Computed values

Crystal, Space group, Method, Result
monoclinic Sc8Se7S5, C2, PBEsol, maximum zone-centre phonon frequency ω_max of the modelled cell 325.9 1/cm; energy relative to the composition-weighted average of Sc2S3 and Sc2Se3 in their Fddd forms 6.411 meV per atom; directional harmonic mean hole mass ⟨1/mh*⟩⁻¹ 0.337 m_0
monoclinic Ba8Si3GeO16, Pm, r2SCAN, maximum zone-centre phonon frequency ω_max of the modelled cell 924.5 1/cm; energy relative to the composition-weighted average of Ba2SiO4 and Ba2GeO4 in their Pnma forms 1.942 meV per atom